Calculated properties

At the DFT-r2SCAN level, monoclinic B3Ca5FO9 (Cm) shows an electron band mass of 0.59 m_0.
According to DFT-PBEsol, monoclinic Al7As3P2Sb2 (Cm) has an electron band mass of 0.33 m_0.
According to DFT (LDA), wurtzite zinc selenide (P63mc) (uniaxial strain ∥ [11-20]: +3%) has an electron band mass of 0.09 m_0. Experimentally, unstrained ZnSe (phase not stated) has an electron mass of 0.17 m_e (300 K, zincblende and wurtzite not distinguished).
At the rVV10 level, monoclinic C10F4N4S4 (P21/c) shows an electron band mass of 4.10 m_0.
According to DFT (LDA), monoclinic CF3I3Sn (C2/m) has an electron band mass of 1.17 m_0.
At the HSE06+D3 level, monoclinic Ga2Se4Te (C2/m) shows an electron band mass of 0.37 m_0.
At the BLYP level, orthorhombic MgO3Sn2 (Pmn21) shows an electron band mass of 0.53 m_0.
At the DFT (LDA) level, orthorhombic Al3Ga2P8Sc3 (Cmm2) ((001) in-plane biaxial strain of +1.6%, no out-of-plane cell relaxation) shows an electron band mass of 0.31 m_0.
At the r2SCAN+D3(BJ) level, In3Ga3AsP5 (Pm) (remark: doubtful) shows an electron band mass of 0.30 m_0.
According to DFT-r2SCAN, orthorhombic NO3Sr2Ta (Immm) (8 GPa) (remark: doubtful) has an electron band mass of 0.27 m_0.
At the rev-vdW-DF2 level, hexagonal AlGaSe2 (P-6m2) shows an electron band mass of 0.55 m_0.
At the DFT-PBEsol level, monoclinic AlLaO5Si (C2/c) (remark: doubtful) shows an electron band mass of 0.62 m_0.
According to rVV10, C20H14MnO10 (P-1) (remark: doubtful) has an electron band mass of 3.66 m_0.
At the GAM level, α-tin selenide (strained +1.2% in shear between [100] and [010]) shows an electron band mass of 0.20 m_0.
According to DFT-PBEsol, cubic AgBGe4N4 (P-43m) has an electron band mass of 0.55 m_0.
At the HSE06+D3(BJ) level, C18H10Cl2 (P-1) (at 6 GPa) (remark: doubtful: the cell isn't fully relaxed) shows an electron band mass of 3.55 m_0.